DFT results

LDA predicts that a rutile TiO2/HfO2 (100) superlattice ((m, n) = (3, 1) cation planes, stress σ = 0, SG P2, ideal rutile basis) (remark: the same calculation in r2SCAN+rVV10 missed its lab check; the cell is polar, so this may be a frozen ferroelectric's response; undoped rutile TiO2 comes out much too soft) has a frequency of the soft mode polarized along a of 155 cm^-1, a soft-mode frequency along the b axis of 155 cm^-1, an ω_soft (E ∥ c) of 82 cm^-1, a soft-mode dielectric strength normalised to the sum over all polar phonons (E ∥ a) of 0.34, a Δε_soft/ε_ion along b of 0.35 and a soft-mode share of the c-axis lattice permittivity of 0.43.
scalar-relativistic CCSD(T) gives an isolated pair of neutral Co and Nb atoms (lowest electronic state found, relative to the separate atoms) (remark: not checked against measurements) an E_int at R = 0.3 Å of 7269.3 eV, an E_int at R = 0.35 Å of 4849.3 eV, an E_int at R = 0.4 Å of 3380.6 eV, an E_int at R = 0.45 Å of 2413.7 eV, an E_int at R = 0.5 Å of 1760.8 eV and an E_int at R = 0.6 Å of 987.0 eV.